DFT results

When spinel MgIn2O4 (Fd-3m) is calculated with LDA, the conduction-band effective mass is 0.26 m_e.
When Ga4InAlSb6 (#8) is calculated with PBE, the ΔE_f is -0.15 eV/atom.
When a two-dimensional structure of AsPS3 (#14) (4 ML) is calculated with HSE06@PBE, the VBM depth below vacuum is 6.19 eV.
When a neutral single vacancy (VGe) in simple cubic Ge (relative to the pure elements, supercell of 32 atoms) is calculated with MACE-MPA-0 (machine-learned potential), the formation enthalpy is 0.57 eV. Experimentally, Ge (Fd-3m) has a vacancy formation energy of 2.01 eV.